Formula & Case & Method & Remark & Result \\
\hline
otherwise bare GaAs(110) & reaction AsH2C(CH3)3(g) + CH3* → AsHC(CH3)3* + CH4(g) (exchange with a surface group; the molecule's H atom bonds to the surface group's C atom, and the rest of the molecule stays on the surface) at a surface Ga atom, with an H-terminated As neighbour, 1.35 nm² supercell & transition-state theory on ωB97M-V//r2SCAN+rVV10 & not checked against measurements & log10 of the rate coefficient in s⁻¹ for crossing the barrier out of the adsorbed state at 400 °C 1.7; log10 of the rate coefficient in s⁻¹ for crossing the barrier out of the adsorbed state at 550 °C 3.7; log10 of the rate coefficient in s⁻¹ for crossing the barrier out of the adsorbed state at 700 °C 5.0 \\
α-Al2O3(0001) bearing 15.3 bridging OH per nm² (hydroxylated) & reaction O-H* + SnMe(NMe2)3 → O-SnMe(NMe2)2* + HNMe2 (first ligand exchange), 1.37 nm² supercell & transition-state theory on HSE06-D3(BJ)//r2SCAN+rVV10 & r2SCAN+rVV10 missed its lab check on barriers & common logarithm of the rate coefficient in s⁻¹ for reaction from the adsorbed state at T = 100 °C 3.7; common logarithm of the rate coefficient in s⁻¹ for reaction from the adsorbed state at T = 200 °C 5.6; common logarithm of the rate coefficient in s⁻¹ for reaction from the adsorbed state at T = 300 °C 6.9; common logarithm of the rate coefficient in s⁻¹ for reaction from the adsorbed state at T = 400 °C 7.8 \\
(0001) face of β-Si3N4 bearing 6.0 NH2 and 6.0 NH per 100 Å² & reaction N-H* + SiBr4 → N-SiBr3* + HBr (first ligand exchange), 1.50 nm² supercell & transition-state theory on rev-vdW-DF2//r2SCAN+rVV10 & r2SCAN+rVV10 missed its lab check on barriers & common logarithm of the rate coefficient in s⁻¹ for reaction from the adsorbed state at T = 300 °C 9.0; common logarithm of the rate coefficient in s⁻¹ for reaction from the adsorbed state at T = 400 °C 9.4 \\
amorphous SiO2 with 4.1 OH per nm² & reaction O-H* + O-Al(NMe2)2* → (O)2Al(NMe2)* + HNMe2 (later ligand exchange; following O-H* + Al(NMe2)3 → O-Al(NMe2)2* + HNMe2; the grafted Al is bonded to one O and one OH of the surface), 1.45 nm² cell & transition-state theory on RPBE//r2SCAN+rVV10 & r2SCAN+rVV10 missed its lab check on barriers; may be largely strain; one patch of a glass that a learned potential made; the products lie above the transition state; this method's largest rise lies between other states & log₁₀(k/s⁻¹) from the initial state at 100 °C 10.4; log₁₀(k/s⁻¹) from the initial state at 200 °C 11.0; log₁₀(k/s⁻¹) from the initial state at 300 °C 11.3; log₁₀(k/s⁻¹) from the initial state at 400 °C 11.6 \\
otherwise clean GaAs(110) & reaction H* + H* → H2(g) (recombinative desorption) at two bonded surface atoms (Ga-H and Sb-H), 1.35 nm² cell & transition-state theory on ωB97M-V//r2SCAN+rVV10 & r2SCAN+rVV10 missed its lab check on barriers & log10 of k in 1/s for the activated step at a temperature of 400 °C 3.4; log10 of k in 1/s for the activated step at a temperature of 550 °C 5.1; log10 of k in 1/s for the activated step at a temperature of 700 °C 6.4 \\
LaF3(0001) slab & ligand transfer F* + AlCl3 → Cl* + AlFCl2, which hands Cl to a top La atom (originally bonded to 9 F), 1.33 nm² surface cell & transition-state theory on rev-vdW-DF2//r2SCAN+rVV10 & r2SCAN+rVV10 missed its lab check on barriers; a higher saddle may lie on the way; a lower path may exist; the products lie above the transition state & log10 of the unimolecular rate constant in s⁻¹ at 150 °C, adsorbed state to transition state 1.6; log10 of the unimolecular rate constant in s⁻¹ at 250 °C, adsorbed state to transition state 3.6; log10 of the unimolecular rate constant in s⁻¹ at 350 °C, adsorbed state to transition state 4.9 \\
(2×1) Si0.5Ge0.5(100) with one chlorine atom chemisorbed on each atom of the surface dimers & etch step (*Si)2GeCl2 → the surface without it + GeCl2(g) (GeCl2 leaving; once the site has reacted with 1 HCl), at the Ge that starts bonded to Cl at 2.17, Cl at 2.19, Si at 2.41 and Si at 2.43 Å, whose 2.43 Å bond breaks, whose 2.41 Å bond breaks, 1.22 nm² cell & transition-state theory on HSE06-D3(BJ)//r2SCAN+rVV10 & r2SCAN+rVV10 missed its lab check on barriers; includes the strain of a crowded layer; one random arrangement of the alloy; the products lie above the transition state & log (base 10) of the elementary rate constant for barrier crossing, in 1/s, at a temperature of 25 °C -16.0; log (base 10) of the elementary rate constant for barrier crossing, in 1/s, at a temperature of 250 °C -3.3; log (base 10) of the elementary rate constant for barrier crossing, in 1/s, at a temperature of 600 °C 3.5 \\
AlN(10-10) with NH2 and H coadsorbed on all surface Al and N sites, respectively (one per site) & reaction N-H* + ZrCl4 → N-ZrCl3* + HCl (first ligand exchange), 0.93 nm² supercell & transition-state theory on HSE06-D3(BJ)//r2SCAN+rVV10 & r2SCAN+rVV10 missed its lab check on barriers; other bonds change too; the products lie above the transition state & log10 of k in s⁻¹ for the step from an intermediate over the barrier at 100 °C 5.5; log10 of k in s⁻¹ for the step from an intermediate over the barrier at 200 °C 7.0; log10 of k in s⁻¹ for the step from an intermediate over the barrier at 300 °C 7.9; log10 of k in s⁻¹ for the step from an intermediate over the barrier at 400 °C 8.6 \\